Calculated properties

Sc2RuC2 in P4/mbm | DFT (r2SCAN) | permittivity at 633 nm (ε1) 11 | permittivity at 633 nm (ε2) 13
BaSr4Al5Sn in P-6m2 | DFT (r2SCAN) | permittivity at 633 nm (ε1) 4.2 | permittivity at 633 nm (ε2) 22
Pd7Pt2 in P-31m | DFT (r2SCAN) | permittivity at 633 nm (ε1) -19 | permittivity at 633 nm (ε2) 19
La3RhPt8 in R-3m | DFT (r2SCAN) | permittivity at 633 nm (ε1) -3.2 | permittivity at 633 nm (ε2) 24
Y3HfPd12 in P4/mmm | DFT (r2SCAN) | permittivity at 633 nm (ε1) 24 | permittivity at 633 nm (ε2) 20
La3Ir4P4 in Immm | DFT (r2SCAN) | permittivity at 633 nm (ε1) 11 | permittivity at 633 nm (ε2) 15
Mg2Rh5Ge in Pbam | DFT (r2SCAN) | permittivity at 633 nm (ε1) -7.0 | permittivity at 633 nm (ε2) 21
YAuSi3 in P2/m | DFT (r2SCAN) | permittivity at 633 nm (ε1) 7.1 | permittivity at 633 nm (ε2) 22